Simulation summary

When a Zn atom (bonded to 4 O; 3.52 Å from the defect) at an O vacancy holding one H (charge +1; as H on metal; the missing O was bonded to 1 In, 2 Ga and 1 Zn; nearest metals Ga at 2.0 Å, Ga at 2.0 Å, Zn at 2.1 Å, In at 2.4 Å and Zn at 3.7 Å) in low-density a-InGaZnO4 model with ρ = 5.24 g·cm⁻³ is calculated with LAK on r2SCAN geometries (remark: such values missed their lab check; a learned potential made the glass; the structure isn't a minimum in HSE06), the ⁶⁷Zn quadrupole coupling constant (C_Q) is 19.9 MHz.